Y4ZnGa3 (Imm2) by r2SCAN => magnetization M 0.12 Bohr magnetons per atom